DFT results

crystal; symmetry; case; theory; remark; result
MnFeNi6; P4/mmm, tetragonal; -0.5% biaxial strain in the (001) plane; MEAM (force field); -; average volume per atom 11.2 A^3/atom
TaNb2AsO10; Pm, monoclinic; at 4 GPa; r2SCAN; -; "maximum distance from Ta to its first-shell neighbors 2.189 Å; relative change in volume ΔV/V_0 -2.270 %"
ZrSSe; P3m1; -; MACE-MPA-0 (machine-learned potential); doubtful: it includes the strain energy of another functional's geometry; formation energy from the elements -1.42 eV per atom
NbWGe2Si2; Cm, monoclinic; -1% biaxial strain in the (001) plane; PBE+SOC; -; density of states N(E) averaged over approximately E_F ± 0.2 eV 0.277 states/eV per atom
Co3Ni2Si10; C2/m, monoclinic; -; GFN1-xTB (tight binding); -; lowest Γ-point phonon frequency excluding acoustic modes (imaginary reported as negative) 32.78 cm⁻¹
Na6Cr2O7; Pc, monoclinic; -; PBE+U; -; average volume per atom 14.8 A^3/atom
ordered In0.5Al0.5As0.5Sb0.5; Pmm2, orthorhombic; -; r2SCAN0; -; theoretical VBM–CBM gap 1.80 eV
vanadium diselenide; -; two-dimensional structure, +1% biaxial strain in its plane; PBE; -; EA 5.31 eV
RuPd4AlI2; -; two-dimensional structure, +2% biaxial strain in its plane; PBEsol; -; vacuum work function 4.79 eV
TaW2N3; P-6m2, hexagonal; -; PET-OMat-S (machine-learned potential); -; incompressibility 342 GPa
ordered In0.5Ga0.5S; -; two-dimensional structure, +0.5% uniaxial strain along a shortest lattice vector; GLLB-SC; -; effective mass of electrons 0.28 mₑ
ordered CuIn0.75Ga0.25O2; P2/m, monoclinic; at 3 GPa; PBEsol; -; "lattice parameter a 5.539 Å; cell parameter along the b axis 3.189 Å; lattice constant c 11.50 Å; ρ_calc 6.507 g/cm³; average nearest-neighbor distance ⟨d_NN⟩ 1.894 Å; shortest center-to-vertex distance in the Ga coordination polyhedron 1.983 Å"